DFT results

HSE06 gives Hf on Ga's site in zinc-blende GaP (F-43m) (charge -1, spin 1, about C3v symmetry, nucleus: Ga with 4 P at 2.34 to 2.37 Å, 3.88 Å from the atom with the most spin, mean of 3 alike) (remark: the isotropic part lacks core polarization) a principal value of A(⁶⁹Ga) closest to zero of 110 MHz, a ⁶⁹Ga A-tensor eigenvalue of intermediate magnitude of 110 MHz and a ⁶⁹Ga A-tensor eigenvalue of largest magnitude of 115 MHz.
HSE06 on r2SCAN geometries gives an O atom (bonded to 2 Ga and 2 Zn; 3.12 Å from the defect) at interstitial H (charge -1; as a hydroxyl; nearest metals Ga at 2.4 Å, Ga at 2.6 Å, Zn at 2.7 Å, Ga at 3.0 Å and Ga at 3.2 Å) in amorphous Ga-Zn-O with Ga:Zn = 5:1 (remark: such values missed their lab check; a learned potential made the glass; metals trap two of the electrons; includes a lasting rearrangement of the glass) a NQCC C_Q for ¹⁷O of -3.38 MHz.
rev-vdW-DF2 predicts that the reaction CH3* → CH2* + H* on Si-terminated IrSi(011) (axes b < a < c) precovered with 8.9 CH3 per nm² (supercell area of 1.57 nm²) (remark: this method missed its lab check on clean surfaces' barriers; the layer has a lower arrangement that the search missed) has a forward activation barrier from the adsorbed reactant of 0.45 eV, an activation energy of the reverse reaction from the separately adsorbed products of 0.99 eV and a ΔE_TS relative to the clean surface (gas-phase reference for both) of 0.59 eV.
r²SCAN predicts that HfC (Fm-3m) (under [110] uniaxial tensile stress) (remark: past the first instability in r2SCAN) has a Hf-C bond length (most elongated bond of this type) under a tensile strain of 17.5% of 2.509 Å, a Hf-C bond length (most elongated bond of this type) under a tensile strain of 20% of 2.539 Å, a Hf-C bond length (most elongated bond of this type) under a tensile strain of 22.5% of 2.570 Å, a Hf-C bond length (most elongated bond of this type) under a tensile strain of 25% of 2.600 Å, a Hf-C bond length (most elongated bond of this type) under a tensile strain of 27.5% of 2.630 Å and a Hf-C bond length (most elongated bond of this type) under a tensile strain of 30% of 2.661 Å.